{"formula": "Nb6PtGa", "sg": "I4/mmm", "case": "(100) surface, 7.1 Å film", "xc": "HSE12s", "calculated Eg [eV]": 0.00}
{"formula": "BaSr₂RhO₅ (barium strontium rhodium oxide)", "sg": "Immm", "case": "(010)-oriented surface, 11.9-Å-thick slab", "xc": "HSE", "calculated Eg [eV]": 0.00}
{"formula": "In₅GaAs₂Sb₄", "sg": "C2", "xc": "HISS", "calculated Eg [eV]": 0.38}
{"formula": "CuAlSSe", "sg": "Cc", "case": "(010)-oriented surface, 3.8-Å-thick slab", "xc": "DFT-LDA", "calculated Eg [eV]": 2.48}
{"formula": "WReS₄ (tungsten rhenium sulfide)", "sg": "P1̄", "case": "ultrathin sheet, 2 ML", "xc": "rev-vdW-DF2", "remark": "doubtful: the gap is so narrow that the bands may be crossed or inverted", "calculated Eg [eV]": 0.08}
{"formula": "ordered Cd₀.₈Zn₀.₂Se", "sg": "R3m", "case": "(112̄0)-oriented surface, 4.2-Å-thick slab", "xc": "HSE", "calculated Eg [eV]": 2.85}
{"formula": "U-Cu-Bi compound UCuBi₂", "sg": "P4/nmm", "case": "(100)-oriented surface, 6.8-Å-thick slab", "xc": "HISS", "remark": "not the ground state", "calculated Eg [eV]": 0.00}
{"formula": "Sr-Ca compound Sr₄Ca₃", "sg": "I4/mmm", "case": "(110)-oriented surface, 9.7-Å-thick slab", "xc": "HSE", "calculated Eg [eV]": 0.00}
{"formula": "Ag₂SiAs₂", "sg": "I4̄2d", "case": "(110)-oriented surface, 14.4-Å-thick slab", "xc": "sX-LDA", "calculated Eg [eV]": 1.21}
{"formula": "Ba-Au-Cu compound Ba₂AuCu", "sg": "Fm3̄m", "xc": "HSE12s", "calculated Eg [eV]": 0.00}
{"formula": "BaZnSi (barium zinc silicide)", "sg": "P6₃/mmc", "xc": "r²SCAN+D3(BJ)-ATM", "calculated Eg [eV]": 0.00}
{"formula": "HfO2", "sg": "Pbcn", "case": "(010) surface, 11.4 Å film", "xc": "HSE", "calculated Eg [eV]": 5.78, "experiment": "bulk HfO2 (monoclinic, P21/c): band gap = 5.8 eV"}
{"formula": "Ni-Cu compound Ni₇Cu₃", "sg": "C2/m", "case": "(100)-oriented surface, 12.3-Å-thick slab", "xc": "HSEsol", "calculated Eg [eV]": 0.00}
{"formula": "Sr2AlO4", "sg": "I4/mmm", "case": "(001) surface, 18.7 Å film", "xc": "HSE", "calculated Eg [eV]": 0.00}
{"formula": "Hf3AlN", "sg": "Cmcm", "xc": "DFT-LDA", "calculated Eg [eV]": 0.00}
{"formula": "Pd-Ni compound PdNi₃", "sg": "R3̄m", "case": "(101̄0)-oriented surface, 3.7-Å-thick slab", "xc": "PBEsol+DMFT", "calculated Eg [eV]": 0.00}